compound, symmetry, case, method, result
monoclinic Ag₃P₁₁, Cm, "(001) biaxial strain, ε = -3%", GGA-PBEsol, "hole mass (harmonic mean over directions) 0.298 m_e; energy relative to the unstrained cell 14.63 meV/atom; mean in-plane stress, positive in tension -4.011 GPa"
tetragonal Ti₂WAl, P4/mmm, -, HSE06, theoretical band gap 0.00 eV
triclinic C₈H₂₆Al₂N₄, P-1, at a pressure of 1.5 GPa, vdW-DF, hole mass (harmonic mean over directions) 2.992 m_e
tetragonal MgCdSc₃Ag, I4/mmm, "(110) biaxial strain, ε = -2%", r²SCAN, "density of states within about 0.4 eV of the Fermi level 0.866 states/eV per atom; energy relative to the unstrained cell 5.283 meV/atom; mean in-plane stress, positive in tension -1.741 GPa"